{"formula": "Ni3Cd intermetallic", "sg": "I4/mmm", "xc": "DFT-LDA", "density of states within about 0.2 eV of the Fermi level [states/eV per atom]": 1.228, "spin polarisation near the Fermi level [%]": -47.10, "largest spin moment on one atom [μB]": 0.323}
{"formula": "calcium scandium oxide (Ca2Sc2O5)", "sg": "P4/mmm", "xc": "r2SCAN+rVV10", "remark": "doubtful", "hole mass (harmonic mean over directions) [m_e]": 1.156}